When AmSiO₄ (space group I4₁/amd) is calculated with HSE06, the calculated E_gap is 2.0 eV.
When Hf₂Hg (space group I4/mmm) is calculated with r²SCAN, the calculated E_gap is 0.0 eV.
When Ni₃Mo₄O₁₅ (space group P1̄) is calculated with r²SCAN+U+rVV10, the calculated E_gap is 2.5 eV.
We ran HSE06 on HgSCl (space group P-3m1) and found that its calculated E_gap is 1.5 eV.
When SrNd₂Al₂O₇ (space group I4/mmm) is calculated with HSE06 (remark: 4f levels left out), the calculated E_gap is 4.8 eV.
When ZnSc₃GaAl₂O₁₀ (space group P2/m) is calculated with HSE06, the calculated E_gap is 4.7 eV.
When AgS (space group R-3m) is calculated with r²SCAN+rVV10, the calculated E_gap is 0.0 eV.
When Ba2Bi3TaO12 (space group P-31m) is calculated with HSE06, the calculated E_gap is 2.9 eV.